DFT results

At the PBEsol + a Boltzmann size-effect model level, cubic Cd3In [Pm-3m] ((111) single crystal, in-plane transport perpendicular to [10-1], fully diffuse surface scattering (p = 0)) (remark: not checked against measurements; its bulk resistivity comes from a calculation that missed its lab check; the lattice has imaginary phonons at 295 K in one or more functionals) shows a thin-film resistivity at 295 K (5 nm thick) of 15.1 μΩ cm, a thin-film resistivity at 295 K (10 nm thick) of 11.6 μΩ cm and a thin-film resistivity at 295 K (20 nm thick) of 9.68 μΩ cm. According to r2SCAN + a Boltzmann size-effect model, cubic ordered Mg0.5Cd0.5Ag [Fm-3m] ((001)-oriented single crystal, current direction [110], completely diffuse boundary scattering at the surfaces) (remark: not checked against measurements; its bulk resistivity comes from a calculation that missed its lab check) has a thin-film resistivity at 295 K (5 nm thick) of 13.3 μΩ cm, a thin-film resistivity at 295 K (10 nm thick) of 9.18 μΩ cm and a thin-film resistivity at 295 K (20 nm thick) of 6.86 μΩ cm. At the r2SCAN + a Boltzmann size-effect model level, Li2RhAl [F-43m] (averaged over orientations, single crystal with fully diffuse surfaces) (remark: not checked against measurements; its bulk resistivity comes from a calculation that missed its lab check) shows a thin-film resistivity at 295 K (5 nm thick) of 16.1 μΩ cm, a thin-film resistivity at 295 K (10 nm thick) of 11.9 μΩ cm, a thin-film resistivity at 295 K (20 nm thick) of 9.56 μΩ cm and a thin-film resistivity at 295 K (50 nm thick) of 8.17 μΩ cm. According to r2SCAN + a Boltzmann size-effect model, ε-Cu3Sn [Pmmn] (top surface (011), transport within that plane at right angles to [100], monocrystalline, completely diffuse boundary scattering, cell chosen with a < b) (remark: not checked against measurements; its bulk resistivity comes from a calculation that missed its lab check) has a thin-film resistivity at 295 K (5 nm thick) of 15.3 μΩ cm, a thin-film resistivity at 295 K (10 nm thick) of 11.0 μΩ cm and a thin-film resistivity at 295 K (20 nm thick) of 8.69 μΩ cm. At the r2SCAN + a Boltzmann size-effect model level, HfRh3 [Pm-3m] ((001) top surface, current in that plane and perpendicular to [100], single crystal with fully diffuse surfaces) (remark: not checked against measurements; its bulk resistivity comes from a calculation that missed its lab check) shows a thin-film resistivity at 295 K (5 nm thick) of 17.7 μΩ cm, a thin-film resistivity at 295 K (10 nm thick) of 14.5 μΩ cm and a thin-film resistivity at 295 K (20 nm thick) of 12.8 μΩ cm. At the RPBE + a Boltzmann size-effect model level, Heusler Ni2TaAl ((001)-oriented single crystal, current direction [110], completely diffuse boundary scattering at the surfaces) (remark: not checked against measurements; its bulk resistivity comes from a calculation that missed its lab check; the lattice has imaginary phonons at 295 K in one or more functionals) shows a thin-film resistivity at 295 K (5 nm thick) of 70.7 μΩ cm, a thin-film resistivity at 295 K (10 nm thick) of 66.2 μΩ cm and a thin-film resistivity at 295 K (20 nm thick) of 64.0 μΩ cm. At the r2SCAN + a Boltzmann size-effect model level, C49 zirconium disilicide ((101) single crystal, in-plane transport perpendicular to [10-1], fully diffuse surface scattering (p = 0)) (remark: not checked against measurements; its bulk resistivity comes from a calculation that missed its lab check) shows a thin-film resistivity at 295 K (5 nm thick) of 76.6 μΩ cm, a thin-film resistivity at 295 K (10 nm thick) of 55.9 μΩ cm and a thin-film resistivity at 295 K (20 nm thick) of 44.7 μΩ cm. According to RPBE + a Boltzmann size-effect model, D022 HfGa3 (monocrystalline, zero surface specularity, mean over crystallographic orientations) (remark: not checked against measurements; its bulk resistivity comes from a calculation that missed its lab check) has a thin-film resistivity at 295 K (5 nm thick) of 27.0 μΩ cm, a thin-film resistivity at 295 K (10 nm thick) of 20.1 μΩ cm, a thin-film resistivity at 295 K (20 nm thick) of 16.4 μΩ cm and a thin-film resistivity at 295 K (50 nm thick) of 14.2 μΩ cm. According to RPBE + a Boltzmann size-effect model, AlB2-type niobium diboride [P6/mmm] (monocrystalline, zero surface specularity, mean over crystallographic orientations) (remark: not checked against measurements; its bulk resistivity comes from a calculation that missed its lab check) has a thin-film resistivity at 295 K (5 nm thick) of 15.8 μΩ cm, a thin-film resistivity at 295 K (10 nm thick) of 12.8 μΩ cm, a thin-film resistivity at 295 K (20 nm thick) of 11.3 μΩ cm and a thin-film resistivity at 295 K (50 nm thick) of 10.4 μΩ cm. At the r2SCAN + spin-orbit coupling + a Boltzmann size-effect model level, L12 TiIr3 (monocrystalline, zero surface specularity, mean over crystallographic orientations) (remark: not checked against measurements; its bulk resistivity comes from a calculation that missed its lab check) shows a thin-film resistivity at 295 K (5 nm thick) of 22.8 μΩ cm, a thin-film resistivity at 295 K (10 nm thick) of 18.5 μΩ cm, a thin-film resistivity at 295 K (20 nm thick) of 16.3 μΩ cm and a thin-film resistivity at 295 K (50 nm thick) of 14.9 μΩ cm. At the r2SCAN + a Boltzmann size-effect model level, hexagonal Laves phase ScRu2 ((0001)-oriented single crystal, current direction [11-20], completely diffuse boundary scattering at the surfaces) (remark: not checked against measurements; its bulk resistivity comes from a calculation that missed its lab check) shows a thin-film resistivity at 295 K (5 nm thick) of 85.4 μΩ cm, a thin-film resistivity at 295 K (10 nm thick) of 79.5 μΩ cm and a thin-film resistivity at 295 K (20 nm thick) of 76.8 μΩ cm. At the r2SCAN + a Boltzmann size-effect model level, cuprostibite (dicopper antimonide) ((101) single crystal, in-plane transport perpendicular to [010], fully diffuse surface scattering (p = 0)) (remark: not checked against measurements; its bulk resistivity comes from a calculation that missed its lab check) shows a thin-film resistivity at 295 K (5 nm thick) of 21.5 μΩ cm, a thin-film resistivity at 295 K (10 nm thick) of 16.3 μΩ cm and a thin-film resistivity at 295 K (20 nm thick) of 13.4 μΩ cm.